Task: estimate the SevenNet-l3i5 (machine-learned potential) result for monoclinic MnCoB8 in #10 (ε_biax = +1.5% in the (001) plane).
Answer: average volume per atom 7.5 Å³/atom